{"compound": "bare (10-10) facet of hexagonal wurtzite ZnO", "system": "F atom (bonded to Mo; F-Mo 1.83 Å; one of 2 alike) of intact adsorbed MoF6, surface coverage 0.75 nm⁻²", "method": "r2SCAN+rVV10", "remark": "at best metastable, as a reacted form is lower; a bond of the surface opens", "height h above the top non-H atom of the adsorbate-free slab [angstrom]": 2.3}
{"compound": "clean GaAs(110) surface", "system": "C atom (bonded to 3 F and C; C-F 1.33 to 1.36 Å, C-C 1.53 Å) of intact adsorbed hexafluoroacetylacetone (enol), surface coverage 0.74 nm⁻²", "method": "r2SCAN+rVV10", "height h above the top non-H atom of the adsorbate-free slab [angstrom]": 2.0}
{"compound": "bare β-Si3N4(0001)", "system": "F atom (in C2F2; bonded to C; F-C 1.34 Å) of reacted hexafluorobutadiene (split into C2F3 (on N and Si), C2F2 (on N and Si) and F (on Si)), coverage 0.67 per nm²", "method": "r2SCAN+rVV10", "remark": "the surface is metastable, as it has a lower form; other products may be lower", "height h above the top non-H atom of the adsorbate-free slab [angstrom]": 1.9}
{"compound": "bare (0001) surface of α-Al2O3", "system": "F atom (bonded to S; F-S 1.54 Å) of intact adsorbed SF4, surface coverage 0.73 nm⁻²", "method": "r2SCAN+rVV10", "remark": "partly dissociated, with a bond stretched by over 18%; at best metastable, as a reacted form is lower", "height h above the top non-H atom of the adsorbate-free slab [angstrom]": 2.1}